DFT results

1. exchange reaction HF + [TaF(OH)5]⁻ ⇌ H2O + [TaF2(OH)4]⁻ in aq. solution: r²SCAN-D4/SMD//B3LYP-D4 with no outer waters (remark: not checked against measurements, and ωB97M-V/SMD's mean absolute error on binding constants is 8.1 log units) log10 of the equilibrium constant at 25 °C 10.7
2. [TaO(OH)3(H2O)2](aq) + H⁺(aq) + Cl⁻(aq) = [TaCl(OH)4(H2O)](aq) + H2O: LC-ωPBE-D3(BJ)/SMD//B3LYP-D4 with no outer waters and a literature proton hydration energy (remark: not checked against measurements, and ωB97M-V/SMD's mean absolute error on binding constants is 8.1 log units) log10 of the equilibrium constant at 25 °C 11.0
3. complexation of aqueous [Ge(OH)4] by C4H6O6 to form [Ge(C4H4O6)(OH)2(H2O)] with loss of H2O, ligand, in any protonation state: L-tartrate: r²SCAN-D4/SMD//B3LYP-D4 with 12 explicit outer waters (remark: not checked against measurements, and ωB97M-V/SMD's mean absolute error on binding constants is 1.8 log units) log10 of the equilibrium constant at 25 °C 4.0
4. complexation of aqueous [B(OH)3] by C2H4O2 to form [B(C2H3O2)(OH)2] with loss of H2O, ligand, in any protonation state: acetate: PBE0-D3(BJ)/SMD//B3LYP-D4 with 12 explicit outer waters (remark: not checked against measurements, and ωB97M-V/SMD's mean absolute error on binding constants is 1.8 log units) log10 of the equilibrium constant at 25 °C -6.7
5. NH3 binding to [RuO(H2O)5]²⁺ in water (giving [RuO(NH3)(H2O)4]²⁺ + H2O): ωB97M-V/SMD//B3LYP-D4 with 12 explicit outer waters (remark: not checked against measurements, and ωB97M-V/SMD's mean absolute error on binding constants is 1.8 log units) log10 of the equilibrium constant at 25 °C 9.0, standard Gibbs energy of reaction at 25 °C -51.3 kJ/mol
6. exchange reaction H2O2 + [CrO3(OH)]⁻ ⇌ H2O + [CrO2(O2)(OH)]⁻ in aq. solution, ligand, in any protonation state: peroxide: ωB97M-V/SMD//B3LYP-D4 with no outer waters (remark: not checked against measurements, and ωB97M-V/SMD's mean absolute error on binding constants is 8.1 log units) log10 of the equilibrium constant at 25 °C 1.8, standard Gibbs energy of reaction at 25 °C -10.6 kJ/mol
7. the aqueous equilibrium [TeO(HO2)(OH)4]⁻ + H2O2 ⇌ [TeO(HO2)2(OH)3]⁻ + H2O, ligand, in any protonation state: peroxide: PBE0-D3(BJ)/SMD//B3LYP-D4 with no outer waters (remark: not checked against measurements, and ωB97M-V/SMD's mean absolute error on binding constants is 8.1 log units) log10 of the equilibrium constant at 25 °C 0.0
8. the aqueous equilibrium [ReO3(OH)(H2O)] + Cl⁻ + H⁺ ⇌ [ReO3Cl(H2O)2]: r²SCAN-D4/SMD//B3LYP-D4 with 12 explicit outer waters (remark: not checked against measurements, and ωB97M-V/SMD's mean absolute error on binding constants is 1.8 log units; a species may have a lower form) log10 of the equilibrium constant at 25 °C -5.2
9. aqueous equilibrium [VO(OH)3] + H3PO4 + H2O ⇌ [VO2(H2PO4)(H2O)3], ligand, in any protonation state: phosphate: PBE0-D3(BJ)/SMD//B3LYP-D4 with 12 explicit outer waters (remark: not checked against measurements, and ωB97M-V/SMD's mean absolute error on binding constants is 1.8 log units) log10 of the equilibrium constant at 25 °C -4.4
10. the aqueous equilibrium [Ge(OH)6]²⁻ + C6H6O2 ⇌ [Ge(C6H4O2)(OH)4]²⁻ + 2 H2O, ligand, in any protonation state: catecholate: r²SCAN-D4/SMD//B3LYP-D4 with no outer waters (remark: not checked against measurements, and ωB97M-V/SMD's mean absolute error on binding constants is 8.1 log units) log10 of the equilibrium constant at 25 °C 13.8
11. ligand exchange reaction [WO2Cl(OH)3]²⁻ + Cl⁻ + H⁺ → [WO2Cl2(OH)2]²⁻ + H2O in water: DLPNO-CCSD(T)/CBS//B3LYP-D4 plus ωB97M-V/SMD solvation with no outer waters and a literature proton hydration energy (remark: not checked against measurements, and ωB97M-V/SMD's mean absolute error on binding constants is 8.1 log units) log10 of the equilibrium constant at 25 °C 12.8
12. the aqueous equilibrium [WO(C6H4O2)(OH)2(H2O)] + C6H6O2 ⇌ [WO(C6H4O2)(C6H5O2)(OH)] + 2 H2O, ligand, in any protonation state: catecholate: ωB97M-V/C-PCM//B3LYP-D4 with no outer waters (remark: not checked against measurements, and ωB97M-V/SMD's mean absolute error on binding constants is 8.1 log units) log10 of the equilibrium constant at 25 °C 0.3